Computed values

Fe2P2O7·2H2O (P21/c) by r2SCAN+U => electron density of states mass 18 m_e, effective density of conduction states at 300 K 1.9e+21 per cm³, distance to the next conduction band of its spin 0.00 eV, hole density of states mass 27 m_e, effective density of valence states at 300 K 3.6e+21 per cm³, distance to the next valence band of its spin 0.00 eV
PrCrTeO6 (P-31c) by r2SCAN+U => shear modulus 67.4 GPa, Young's modulus 176 GPa, Poisson ratio 0.31, density 5.81 g/cm³, hydrostatic bulk modulus 148 GPa, universal anisotropy index 0.79
SiO2 (C2/c) by r2SCAN shifted to the HSE06 gap => refractive index at long wavelengths 1.39, electronic permittivity 1.93, refractive index at 589 nm 1.39, birefringence at long wavelengths 0.002, birefringence at 589 nm 0.002, Abbe number 87 [experiment: SiO2 (amorphous): electronic permittivity 2.15 (high-frequency dielectric constant); SiO2 (cristobalite): refractive index 1.487 (at 589 nm); SiO2 (quartz, P3121): size of the birefringence 0.009 (approximate value)]
MgPdPtSn (F-43m) by r²SCAN => nearest neighbours (Mg–Pd) 2.79 Å, nearest neighbours (Pd–Sn) 2.79 Å, nearest neighbours (Pt–Sn) 2.79 Å
GaSi2Y2 (Immm) by r²SCAN => nearest neighbours (Si–Si) 2.39 Å, nearest neighbours (Ga–Si) 2.67 Å, nearest neighbours (Y–Si) 3.00 Å
Bi2TbTe6Tl3 (C2/m) by r2SCAN+rVV10 => electron mass (at 12° from [10−1]) 0.11 m_e, electron mass (along b) 0.48 m_e, electron mass (at 16° from [101]) 0.67 m_e
PdSb2Tb (P4/nmm) by r²SCAN => colour CIELAB (L*) 73, colour CIELAB (a*) 13, colour CIELAB (b*) -1, colour CIELAB (C*) 13
CS2Ti6 (C2/m) by r²SCAN => mean interband ε2 from 800 to 2500 nm 40
Y4Pt3Ga (Pmm2) by r²SCAN => field gradient Vzz (Ga) 5.52 ×10²¹ V/m², field gradient's asymmetry (Ga) 0.21, quadrupole coupling size (Ga) 22.8 MHz, highest NQR line (Ga) 11.5 MHz
CaGe2Pd7 (I4/mmm) by r²SCAN => field gradient Vzz (Ca) -0.39 ×10²¹ V/m², field gradient's asymmetry (Ca) 0.00, quadrupole coupling size (Ca) 0.386 MHz, highest NQR line (Ca) 0.083 MHz, field gradient Vzz (Ge) -0.53 ×10²¹ V/m², field gradient's asymmetry (Ge) 0.00
AlCa3GaSi2 (Imm2) by r²SCAN => electrons per atom (filled shells, Ga 4s) 1.2, band centre from the Fermi level (filled shells, Ga 4s) -7.19 eV, electrons per atom (filled shells, Ga 4p) 2.8, band centre from the Fermi level (filled shells, Ga 4p) -2.92 eV, electrons per atom (filled shells, Al 3p) 2.6, band centre from the Fermi level (filled shells, Al 3p) -3.06 eV
AsHPuRh (P4/nmm) by r²SCAN => net magnetic moment 0.00 μB per atom